DFT results

| Crystal | System | Functional | Carbon-silicon distance in the transition-state geometry, for the bond that forms [Å] | Silicon-fluorine distance in the transition-state geometry, for the bond that forms [Å] | r(Si-C) at the TS, bond broken [Å] | r(F-Si) at the TS, bond broken [Å] | ν_imag of the transition state (lower bound) [cm^-1] |
|---|---|---|---|---|---|---|---|
| α-cristobalite SiO2(101) with 4.9 F per nm² | ligand transfer F* + Si(CH3)4 → CH3* + SiF(CH3)3, which hands CH3 to a top Si atom (originally bonded to 3 O and 1 F), 1.63 nm² cell | r2SCAN+rVV10 | 1.98 | 2.19 | 2.23 | 1.75 | 181 |